DFT results

CdPbS2 (P3m1, No. 156), P = 1 GPa; r2SCAN; volume: 29.3 Å³/atom
Cu3NiIr2Co2 (P1, No. 1), (001) in-plane biaxial strain of -0.8%; MACE-MPA-0 (machine-learned potential); energy relative to the unstrained cell: 2.008 meV/atom; mean in-plane stress, positive in tension: -3.322 GPa
HfZrGe2Si2 (C2, No. 5); optB88-vdW; energy of formation: -0.41 eV/atom
hexagonal Co2Ge (P63/mmc), at 20 GPa; r2SCAN; volume: 10.4 Å³/atom
MoP (P63/mmc), started as P63/mmc; WC; density of states within about 0.2 eV of the Fermi level: 0.436 states/eV per atom; energy relative to the WC type structure: 20.67 meV/atom
SnPbSr2O6 (P4/mmm, No. 123); PW91; volume: 15.2 Å³/atom
elpasolite LaLiCs2Cl6, strained +0.75% in shear between [001] and [110]; PBEsol (remark: without LO-TO splitting); top optical phonon: 275 cm-1
PbGe (I-4m2, No. 119); PBEsol; theoretical band gap: 0.00 eV
Al4CuAg (P4/mmm, No. 123); r2SCAN; volume: 17.5 Å³/atom
CaFeH3 (Pm-3m); LDA; energy of formation: -0.52 eV/atom
SnNa2Br3I3 (Fmm2, No. 42); r2SCAN (remark: doubtful); hole mass (harmonic mean over directions): 1.201 m_e
Li2TeO3 (C2/c, No. 15), (001) in-plane biaxial strain of -1.2%; PBE+D3(BJ); longest distance from Li to its first shell of neighbours: 1.983 Å; strain normal to the (001) plane: 0.780 %
InGaAlP3 (Cm), Cm order with 57% unlike pairs; LDA (remark: doubtful: it includes the strain energy of another functional's geometry); energy relative to the Cm order with 71% unlike pairs: 8.572 meV/atom
NiFeGe2 (Pmc2_1, No. 26), biaxially strained by -2.25% in the (001) plane, cell otherwise fixed; PBE; net moment: 0.21 μB/atom
Mg2GeO2Se2 (Cm, No. 8), -1.5% strain applied along the [010] axis; PBEsol; lattice constant a: 10.86 Å; lattice constant b: 9.072 Å; lattice constant c: 5.614 Å; density: 3.739 g/cm³; mean distance to the nearest neighbour: 1.999 Å; shortest distance from Mg to its first shell of neighbours: 1.901 Å
CoIrSi2 (Pmn2_1, No. 31); SCAN (remark: doubtful: it includes the strain energy of another functional's geometry); energy of formation: -0.59 eV/atom
AlRuLa2O6 (P4/mmm, No. 123), P = 12 GPa; PBEsol; density of states within about 0.2 eV of the Fermi level: 0.336 states/eV per atom; largest spin moment on one atom: 0.028 μB
Bi6PbS10 (R-3m, No. 166); PET-OMat-S+D3(BJ) (machine-learned potential); lowest optical phonon at the zone centre (negative if imaginary): 14.38 cm⁻¹
Ga2Ag2SeSTe2, two-dimensional (2D) nanosheet, in the In2Ga2SeSTe2 lattice; PBEsol+D3(BJ); electron affinity: 3.66 eV
TiSn2SiO8 (P3m1); HSEsol; theoretical band gap: 4.82 eV
CdF2, two-dimensional (2D) nanosheet, biaxial strain ε∥ = +3%; PW91; mean electron mass: 0.55 m_e
LiInTe (Pnma, No. 62); PBEsol; mean electron mass: 0.24 m_e
Ga2InSc2N5 (R-3m, No. 166); optB88-vdW (remark: doubtful: it includes the strain energy of another functional's geometry); energy of formation: -0.86 eV/atom
HfZr3Se8 (P4/mmm); PBEsol; density: 6.549 g/cm³; mean distance to the nearest neighbour: 2.812 Å; lattice constant a: 4.597 Å; lattice constant c: 13.00 Å; mean distance from the Se site to its 4 nearest neighbours: 2.815 Å
Ti2SiGe (Pmmm); LDA; density of states within about 0.2 eV of the Fermi level: 0.588 states/eV per atom; mean Fermi velocity: 3.804 10⁵ m/s
Ga4NAsSb2 (R3m, No. 160); PBE; theoretical band gap: 0.00 eV
SnPbSeTe (R3m), -3.6% uniaxial strain along [0001]; HSE06; theoretical band gap: 0.22 eV
W2N (P42/mnm), on the lattice of Ti2N; PBEsol; mean distance to the nearest neighbour: 1.979 Å; mean distance from the W site to its 3 nearest neighbours: 2.069 Å
Au2Si (P6_3/mmc, No. 194); LDA (remark: doubtful: it includes the strain energy of another functional's geometry); energy of formation: 0.16 eV/atom
HfLu4O4Se4 (C2/m, No. 12); r2SCAN (remark: doubtful: it includes the strain energy of another functional's geometry); energy of formation: -3.05 eV/atom
Zr2SrPbO6 (P4/mmm, No. 123); PBEsol (remark: doubtful); hole mass (harmonic mean over directions): 1.587 m_e
TiHfB2 (Pmc2_1, No. 26); PBEsol; longest distance from B to its first shell of neighbours: 1.835 Å